With PW91, we obtain for Mn1 Mo1 (R-3m) (remark: not the ground state; doubtful: it includes the strain energy of another functional's geometry) a formation enthalpy of 0.34 eV per atom. Calculations on Mg1 O7 Zn6 (Cm) (under biaxial strain of +1% in the (001) plane) with SevenNet-0 (machine-learned potential) yield a total energy per atom referenced to zero strain of 0.971 meV per atom and an average in-plane stress (tensile positive) of 1.254 GPa. Calculations on Li2 S3 (Cmc2₁) with GGA-PBEsol yield a static relative permittivity of 10.8. With DFT-LDA, we obtain for NbMo3 (Cmmm) (-2% uniaxial strain along [010]) a density of electronic states g(E) within roughly 0.2 eV on either side of the Fermi level of 0.524 states/eV per atom and a mean magnitude of the group velocity on the Fermi surface of 7.026 10⁵ m/s. With GGA-PBEsol, we obtain for Ir (Fd-3m) a lowest zone-center optical phonon frequency (negative if imaginary) of -131.9 cm-1. With DFT-LDA, we obtain for MgCu3Cd2O6 (P4mm) (at 3 GPa) a density of electronic states g(E) within roughly 0.4 eV on either side of the Fermi level of 0.313 states/eV per atom. With PBE+D3(BJ), we obtain for WMoSe4 (P-6m2) (-0.75% biaxial strain in the (0001) plane) an out-of-plane strain normal to (0001) of 0.309 %. With r²SCAN, we obtain for La2 S1 Se2 (P-6m2) (biaxially strained by +2.4% in the (10-10) plane, cell otherwise fixed) a total energy per atom referenced to zero strain of 12.79 meV per atom and an average in-plane stress (tensile positive) of 2.377 GPa. With GGA-PBE, we obtain for In4 Ni3 Pt1 (R3) a density of electronic states g(E) within roughly 0.2 eV on either side of the Fermi level of 0.418 states/eV per atom. With MACE-MPA-0 (machine-learned potential), we obtain for HfZr2Ti2O10 (R-3m) a lowest zone-center optical phonon frequency (negative if imaginary) of -92.84 cm-1. Calculations on tetragonal CsAuCl₃ perovskite (I4/mmm) (uniaxial strain ε = +1.6% along [001]) with HSE06@PBE yield a theoretical Eg of 1.12 eV. Calculations on Al1 As1 P1 Tl1 (Pmn2₁) with GGA-PBEsol yield a lowest zone-center optical phonon frequency (negative if imaginary) of 17.90 cm-1. Calculations on ordered Ge₀.₂₅Si₀.₇₅O₂ (P-4) with GLLB-SC (remark: doubtful) yield a directional harmonic mean hole mass ⟨1/mh*⟩⁻¹ of 6.914 m_0. Calculations on L10 MnGa (P4/mmm) (at 6 GPa) with DFT-LDA yield a volume per atom of 12.0 Å³/atom. With GGA-PBEsol, we obtain for Fe1 Ru1 (Cm) (biaxially strained by +1% in the (001) plane, cell otherwise fixed) (remark: doubtful) a density of electronic states g(E) within roughly 0.2 eV on either side of the Fermi level of 1.470 states/eV per atom, a total energy per atom referenced to zero strain of 5.508 meV per atom and an average in-plane stress (tensile positive) of 7.269 GPa. With GGA-PBEsol, we obtain for Li1 Sc1 Se2 (Imma) (remark: doubtful) an average ε∞ of 9.368 and a long-wavelength refractive index n∞ averaged over polarisation directions of 3.061.